r2SCAN+rVV10 predicts that YLaRbKS4 in P2/m has a formation energy of -2.24 eV per atom. Stillinger-Weber (force field) gives zinc-blende HgTe (uniaxial strain ε = -1% along [110]) an energy relative to the unstrained cell of 0.431 meV/atom and a uniaxial stress, positive in tension of -0.408 GPa.